DFT results

With PBE+D3(BJ), we obtain for ZrCl4 [P2/c] (remark: doubtful) an electron effective mass of 3.06 mₑ. Calculations on body-centered cubic Ag with r2SCAN meta-GGA (remark: doubtful) yield an energy relative to the face-centred cubic (fcc) structure of 24.77 meV atom⁻¹. With DFT (PBE), we obtain for orthorhombic La₃NbO₇ [Cmmm, orthorhombic] a length of lattice vector a of 7.741 Å, a length of lattice vector b of 11.17 Å, a lattice parameter c of 3.969 Å, a density of 6.016 g/cc and a nearest-neighbor distance averaged over all atoms of 2.174 Å. With WC, we obtain for tetragonal IrPtAl₂ [P4/mmm, tetragonal] (under biaxial strain of +3% in the (001) plane) a N(E) within ~0.2 eV of EF of 0.300 states/eV per atom.